Computed values

TASK run on C_i point defect near the interface of a-Al₂O₃ on a-InGaZn₄O₇, 3.5 Å into the amorphous InGaZn4O7 from interface 2, bonded to 3 O at charge +4, bonded to 1 In + 2 O at charge +2 (remark: one site in one model; shallow levels aren't counted; includes a wider rearrangement of the stack) finished: stable charge state at the a-InGaZn₄O₇ VBM = 4 e, defect charge state with the Fermi level at the conduction band edge of amorphous InGaZn₄O₇ = 2 e